According to r2SCAN+rVV10, Cr-substituted Pbca Hf0.5Zr0.5O2 (antipolar orthorhombic), Cr/(all cations) = 6.25%, compensating O vacancy site fraction = 1.56% (stress-free, one quasi-random Hf15Zr15Cr2O63 cell) (remark: not checked against measurements) has a shortest pseudocubic lattice parameter of 5.010 Å, an intermediate-length cell edge in the pseudocubic setting of 5.051 Å and a long-axis lattice parameter of the pseudocubic cell of 5.214 Å.

According to LAK + Boltzmann transport with a constant mean free path, LiCu2Si (Fm-3m) (r2SCAN structure) (remark: the same calculation in r2SCAN missed its lab check) has an apparent charge-carrier density from the modulus of the mean Hall constant at 295 K of 3.76 ×10²² cm⁻³ and a carrier Hall mobility normalised to a mean free path of 1 nm at 295 K of 1.81 cm²/Vs.

According to harmonic transition-state theory on rev-vdW-DF2, the reaction cyclo[C(CH3)CH2CH2CHCH]* → MeCpH* + H* on Al/Sc-terminated Al3Sc(111) (MeCpH: 1-methylcyclopentadiene) (remark: this method missed its lab check on barriers) has a log10(k1/s⁻¹), forward step, T = 200 °C of 7.2, a log10(k1/s⁻¹), forward step, T = 300 °C of 8.3, a log10(k1/s⁻¹), forward step, T = 400 °C of 9.1 and a log10 of the backward rate constant in site⁻¹ s⁻¹ at 300 °C and unit coverages of 6.3.

According to rev-vdW-DF2, Zn(acac) adsorbed on Ir(111) (acac: acetylacetonate) has a smallest bond length between Zn of the adsorbate and Ir of the surface of 2.55 Å, a smallest bond length between C of the adsorbate and Ir of the surface of 2.19 Å, a smallest bond length between O of the adsorbate and Ir of the surface of 2.09 Å, a maximum C-C bond length within the adsorbate of 1.52 Å, a d_max(Zn-O) within the adsorbate of 2.21 Å and a d_max(C-O) within the adsorbate of 1.40 Å.